Simulation summary

With PBEsol, we obtain for K₂SbNbO₆ in No. 123 a volume of 12.6 A^3/atom. Calculations on MnPS₃ in No. 12 with rev-vdW-DF2 yield a shortest S–neighbor distance in the first coordination shell of 2.044 Å and a longest S–X distance (X = first-shell neighbor) of 2.045 Å.